Calculated properties

crystal & space group & case & method & remark & highest potential energy of any trajectory frame, referenced to the ideal crystal [eV] \\
\hline
Sb$_2$Te$_3$ & - & Te recoil, tetradymite structure, recoil atom with 6 Sb bonds, 140-atom supercell at 0 K, r2SCAN+rVV10 equilibrium lattice, kicked along [0.61 -1 0.39 -0.08], 37° off the nearest bond, line of flight 1.6 Å from the Te atom 4.0 Å ahead, one trajectory, recoil energy 20.6 eV & RPBE on r2SCAN geometries & not checked against measurements & 14.99 \\
GaN & P63mc & recoiling N atom, wurtzite structure, bonded to 4 Ga, 192-atom cell at 0 K, kicked about 3° off [10-10], 59° from pointing at a bonded neighbour, on a line that passes 0.5 Å from the Ga atom 3.7 Å ahead, one trajectory after a recoil of 20.6 eV & PBEsol on r2SCAN geometries & not checked against measurements & 15.47 \\